Computed values

crystal  symmetry  case  theory  remark  result
Fe<sub>2</sub>Pd<sub>3</sub>Ni  -  film, in (100) orientation,, t<sub>film</sub> ≈ 12 Å, surface ∥ parent {112}_tet, Ru replacing the outermost Fe  PBEsol  -  mean density of states in a window of roughly ±0.2 eV centred on E<sub>F</sub> 1.059 states/eV per atom; spin polarization around the Fermi energy -51.09 %; highest spin magnetic moment among all atomic sites 3.134 Bohr magnetons
NpSeO<sub>5</sub>  P2<sub>1</sub>/m, no. 11  ultrathin sheet, 2 monolayers  rVV10  doubtful: the run may have ended in a false, metastable or unconverged electronic or spin state  conduction band minimum below the vacuum level 5.8 eV
L12 FePd<sub>3</sub>  Pm-3m, no. 221  (3 1 1) surface plane, t<sub>film</sub> = 6.9 Å  AM05  doubtful: it includes the strain energy of another functional's geometry  specific surface energy 2.1 J/m²
SrO<sub>3</sub>  Aea2, no. 41  -  r2SCAN+D3(BJ)  -  formation energy -1.6 eV per atom